{"formula": "takedaite (tricalcium borate)", "case": "nitrogen-for-oxygen substitution (N_{O}), in the growth limit that most favours this defect", "xc": "r2SCAN with HSE06 band edges", "formation energy with Fermi level at valence band top (charge +2) [eV]": 1.19, "formation energy with Fermi level at valence band top (charge +1) [eV]": 1.61, "formation energy with Fermi level at valence band top (charge 0) [eV]": 2.37, "formation energy with Fermi level at valence band top (charge -1) [eV]": 5.17}
{"formula": "Mg2AsN3", "sg": "Cmc21", "case": "interstitial N, in equilibrium with the phases into which the crystal would decompose", "xc": "r2SCAN with HSE06 band edges", "remark": "further charges may be stable", "formation energy with Fermi level at valence band top (charge +3) [eV]": 2.53, "formation energy with Fermi level at valence band top (charge +2) [eV]": 2.81, "formation energy with Fermi level at valence band top (charge +1) [eV]": 3.18, "formation energy with Fermi level at valence band top (charge 0) [eV]": 4.21, "formation energy with Fermi level at valence band top (charge -1) [eV]": 6.54, "formation energy with Fermi level at valence band top (charge -3) [eV]": 15.54}